Simulation summary

ordered Cd$_{0.5}$Zn$_{0.5}$Te [P3m1, #156], neutral zinc antisite on the tellurium site (next to 1 Cd and 3 Zn), 36-site supercell | r²SCANh (remark: doubtful) | computed widest gap near the Fermi level 0.918 eV
In6SbAs2P3 [P31m] | r²SCAN+rVV10 | computed widest gap near the Fermi level 0.305 eV | computed gap between filled and empty levels 0.305 eV